| crystal | system | theory | entropy at 298 K and 1 bar relative to the separated reactants [J/(mol K)] | total Hirshfeld charge on the first reactant's atoms [e] |
|---|---|---|---|---|
| reactant complex of the gas-phase reaction MoH2Cp2 + Si(NH2)(OSiH3)3 → MoH2(NH2)Cp + Si(OSiH3)3(cyclo[CHCHCHCHCH]) | singlet; second reactant: a molecular model of an amino group on oxide; surface modeled: silicon oxynitride | ωB97X-D3(BJ) | -183.0 | 0.05 |